First-principles data

| compound | space group | theory | result |
|---|---|---|---|
| CsFeAlH₆ | P312 | r²SCAN shifted to the HSE06 gap | refractive index at long wavelengths 1.93; electronic permittivity 3.72; refractive index at 589 nm 1.99; birefringence at long wavelengths 0.084; birefringence at 589 nm 0.103; Abbe number 18 |
| BaSrBiSbO₆ | P1̄ | r²SCAN shifted to the HSE06 gap | refractive index at long wavelengths 2.13; electronic permittivity 4.53; refractive index at 589 nm 2.21; birefringence at long wavelengths 0.026; birefringence at 589 nm 0.030; Abbe number 19 |
| AgBiSe2 | R-3m | r²SCAN shifted to the HSE06 gap + SOC | refractive index at long wavelengths 3.25; electronic permittivity 10.5; refractive index at 589 nm 4.37; birefringence at long wavelengths 0.057; birefringence at 589 nm 0.699; onset of direct absorption at 1 per μm 1.70 eV |
| Ba₂CdZnAs₂F₂ | P4̄m2 | r²SCAN shifted to the HSE06 gap | refractive index at long wavelengths 2.71; electronic permittivity 7.34; refractive index at 589 nm 3.07; birefringence at long wavelengths 0.227; birefringence at 589 nm 0.407; onset of direct absorption at 1 per μm 2.34 eV |
| CsLi₂I₃ | P4̄m2 | r²SCAN+rVV10 shifted to the HSE06 gap | refractive index at long wavelengths 1.82; electronic permittivity 3.31; refractive index at 589 nm 1.86; birefringence at long wavelengths 0.000; birefringence at 589 nm 0.000; Abbe number 28 |
| LiSb₃O₄Br₂ | Amm2 | r²SCAN shifted to the HSE06 gap | refractive index at long wavelengths 2.35; electronic permittivity 5.54; refractive index at 589 nm 2.48; birefringence at long wavelengths 0.147; birefringence at 589 nm 0.171; onset of direct absorption at 1 per μm 3.57 eV |
| RbLiCdO₂ | C2/m | r²SCAN shifted to the HSE06 gap | refractive index at long wavelengths 1.85; electronic permittivity 3.43; refractive index at 589 nm 1.94; birefringence at long wavelengths 0.095; birefringence at 589 nm 0.130; onset of direct absorption at 1 per μm 2.72 eV |
| K₂RhTe₃O₁₂ | R3̄m | r²SCAN shifted to the HSE06 gap | refractive index at long wavelengths 2.08; electronic permittivity 4.32; refractive index at 589 nm 1.74; birefringence at long wavelengths 0.196; birefringence at 589 nm 1.091; onset of direct absorption at 1 per μm 1.85 eV |
| NH₄YbP₂O₇ | P2₁/c | r²SCAN shifted to the HSE06 gap | refractive index at long wavelengths 1.51; electronic permittivity 2.29; refractive index at 589 nm 1.52; birefringence at long wavelengths 0.015; birefringence at 589 nm 0.016; Abbe number 94 |
| La₃O₃Se | R3̄ | r²SCAN shifted to the HSE06 gap | refractive index at long wavelengths 2.70; electronic permittivity 7.30; refractive index at 589 nm 1.91; birefringence at long wavelengths 0.016; birefringence at 589 nm 0.170; onset of direct absorption at 1 per μm 0.95 eV |
| Y₂Te₅O₁₃ | P1̄ | r²SCAN+rVV10 shifted to the HSE06 gap | refractive index at long wavelengths 2.07; electronic permittivity 4.30; refractive index at 589 nm 2.13; birefringence at long wavelengths 0.064; birefringence at 589 nm 0.073; Abbe number 25 |
| MgNb₄VO₁₂ | P1 | r²SCAN+U shifted to the HSE06 gap | refractive index at long wavelengths 2.35; electronic permittivity 5.53; refractive index at 589 nm 2.57; birefringence at long wavelengths 0.111; birefringence at 589 nm 0.139; onset of direct absorption at 1 per μm 1.76 eV |
| CuCrHfS₄ | Cm | r²SCAN shifted to the HSE06 gap | refractive index at long wavelengths 2.93; electronic permittivity 8.57; refractive index at 589 nm 3.83; birefringence at long wavelengths 0.195; birefringence at 589 nm 0.781; onset of direct absorption at 1 per μm 2.04 eV |
| K2BaZn2Se4 | C2/m | r²SCAN+rVV10 shifted to the HSE06 gap | refractive index at long wavelengths 2.14; electronic permittivity 4.58; refractive index at 589 nm 2.26; birefringence at long wavelengths 0.057; birefringence at 589 nm 0.061; onset of direct absorption at 1 per μm 2.84 eV |
| Cs₂YPuO₆ | Fm3̄m | r²SCAN shifted to the HSE06 gap | refractive index at long wavelengths 2.22; electronic permittivity 4.94; refractive index at 589 nm 2.39; Abbe number 7.2; onset of direct absorption at 1 per μm 2.92 eV; theoretical onset above band gap 0.02 eV |
| Tl₃NbSe₂S₂ | Fmm2 | r²SCAN+rVV10 shifted to the HSE06 gap | refractive index at long wavelengths 2.77; electronic permittivity 7.68; refractive index at 589 nm 3.10; birefringence at long wavelengths 0.017; birefringence at 589 nm 0.059; onset of direct absorption at 1 per μm 2.55 eV |
| Ca₃Co₂Si₄O₁₄ | C2/c | r²SCAN+U shifted to the HSE06 gap | refractive index at long wavelengths 1.82; electronic permittivity 3.30; refractive index at 589 nm 1.88; birefringence at long wavelengths 0.122; birefringence at 589 nm 0.189; Abbe number 12 |
| C16H28N2O4 | P-1 | r²SCAN+rVV10 shifted to the HSE06 gap | refractive index at long wavelengths 1.65; electronic permittivity 2.71; refractive index at 589 nm 1.67; birefringence at long wavelengths 0.147; birefringence at 589 nm 0.167; Abbe number 34 |
| Ag₃TaTe₄ | P4̄3m | r²SCAN+rVV10 shifted to the HSE06 gap | refractive index at long wavelengths 2.75; electronic permittivity 7.58; refractive index at 589 nm 3.20; onset of direct absorption at 1 per μm 2.49 eV; theoretical onset above band gap 0.59 eV; onset of direct absorption at 10 per μm 2.63 eV |
| Zn₃GaRhO₆ | R3m | r²SCAN shifted to the HSE06 gap | refractive index at long wavelengths 2.10; electronic permittivity 4.40; refractive index at 589 nm 2.18; birefringence at long wavelengths 0.127; birefringence at 589 nm 0.151; onset of direct absorption at 1 per μm 3.46 eV |
| Rb2SrPbF6 | Fm-3m | r²SCAN shifted to the HSE06 gap | refractive index at long wavelengths 1.51; electronic permittivity 2.29; refractive index at 589 nm 1.53; Abbe number 45; onset of direct absorption at 1 per μm 5.99 eV; theoretical onset above band gap 0.13 eV |
| KCeMo2O8 | P-3m1 | r²SCAN+U shifted to the HSE06 gap | refractive index at long wavelengths 1.76; electronic permittivity 3.10; refractive index at 589 nm 1.79; birefringence at long wavelengths 0.050; birefringence at 589 nm 0.052; Abbe number 34 |
| Cs₂GdErTe₄ | P3̄m1 | r²SCAN+rVV10 shifted to the HSE06 gap | refractive index at long wavelengths 2.49; electronic permittivity 6.18; refractive index at 589 nm 2.80; birefringence at long wavelengths 0.107; birefringence at 589 nm 0.233; onset of direct absorption at 1 per μm 2.51 eV |
| C₆H₈N₂O₃ | P1̄ | r²SCAN+rVV10 shifted to the HSE06 gap | refractive index at long wavelengths 1.70; electronic permittivity 2.88; refractive index at 589 nm 1.75; birefringence at long wavelengths 0.433; birefringence at 589 nm 0.521; Abbe number 17 |